With r2SCAN meta-GGA, we obtain for hafnium tantalum antimonide (HfTaSb) in #139 an absorption cross section per particle volume (C_abs/V) for a small sphere immersed in water, 400 to 700 nm of 14 μm²/μm³ and an absorption cross section per particle volume (C_abs/V) for a small sphere immersed in water, 700 to 1350 nm of 5.2 μm²/μm³.
With r2SCAN meta-GGA, we obtain for intermetallic FeIrAl2 in #123 an absorption cross section per particle volume (C_abs/V) for a small sphere immersed in water, 400 to 700 nm of 16 μm²/μm³ and an absorption cross section per particle volume (C_abs/V) for a small sphere immersed in water, 700 to 1350 nm of 4.3 μm²/μm³.